formula  space group  theory  remark  enthalpy of formation [eV/atom]
Ti<sub>2</sub>Hf<sub>2</sub>N<sub>3</sub>  #44  r2SCAN  -  -1.6
Mg2HgZn2O5  R3m  HSE06  -  -1.7
In<sub>4</sub>AgZn<sub>3</sub>Zr<sub>4</sub>  #44  PBEsol  -  -0.3
Mn2FeIn  F-43m  r2SCAN  not the ground state  0.2
Zn<sub>2</sub>BeMgO<sub>4</sub>  #121  r2SCAN  -  -2.3
Ta<sub>2</sub>AlLuO<sub>8</sub>  #10  LDA  doubtful: it includes the strain energy of another functional's geometry  -3.3
Bi<sub>3</sub>Au<sub>4</sub>Sr<sub>4</sub>Sb  #215  MACE-MPA-0 (machine-learned potential)  -  -0.7
Heusler SnFe<sub>2</sub>Ti  -  r2SCAN  doubtful: the run may have ended in a false, metastable or unconverged electronic or spin state  -0.1
ZnCu<sub>2</sub>SiO<sub>4</sub>  #12  BEEF-vdW  -  -1.5
Ga<sub>4</sub>In<sub>2</sub>AsN<sub>3</sub>Sb<sub>2</sub>  #1  optB86b-vdW  doubtful: it includes the strain energy of another functional's geometry  0.0
InPd<sub>5</sub>  #155  PET-MAD-S 1.6 (machine-learned potential)  -  -0.3
GaPtLaAl<sub>2</sub>  #107  HSE06  doubtful: it includes the strain energy of another functional's geometry  -1.0
YScB4  P6/mmm  PET-OMat-S (machine-learned potential)  -  -0.7
SnPdNi  #139  LDA  -  -0.3
HfZr2Ru3Fe3Si3  Imm2  HSE06  -  -0.5
L10 RhMn  -  HSE06  -  -0.5
MgSc2ZrO6  R3  PBEsol  -  -3.4
In6Bi2SbTe2Se  Cm  HSE06  -  -0.2
Nb<sub>2</sub>V<sub>2</sub>CN<sub>3</sub>  #25  PBEsol  -  -1.0
InTa<sub>3</sub>  #223  PET-OMAD-S (machine-learned potential)  -  0.1
InCuSiS<sub>4</sub>  #82  LDA  -  -0.7
Hg<sub>2</sub>AgBSe<sub>3</sub>S  #31  PBEsol  -  -0.2
Zr4NiPd  I422  r2SCAN  -  -0.4
SrCaSn2TeS3  Pm  r²SCAN+rVV10  -  -1.3